Simulation summary

Zr2HfSiO8 (space group Cmmm, No. 65) by AM05 → electron band mass 0.77 m_0
ScLuTa2O8 (space group P2, No. 3) by mBJ → electron band mass 2.09 m_0
WMoS4 (space group Pm, No. 6) by DFT-LDA (remark: doubtful) → electron band mass 0.55 m_0
WMoS2Se2 (space group P-6m2, No. 187) by SCAN (remark: doubtful) → electron band mass 0.40 m_0
Ge8SSe3Te4 (space group Pm, No. 6), +0.8% uniaxial strain along [010] by rev-vdW-DF2 → electron band mass 0.25 m_0
Tl2TeCl6 (space group Fm-3m, No. 225), +2% uniaxial strain along [001] by DFT (PBEsol) → electron band mass 0.44 m_0
SrPbTi2O6 (space group I4mm, No. 107) by rSCAN (remark: doubtful) → electron band mass 0.77 m_0
CsRbSnBr2Cl4 (space group I-4m2, No. 119) by GLLB-SC → electron band mass 0.67 m_0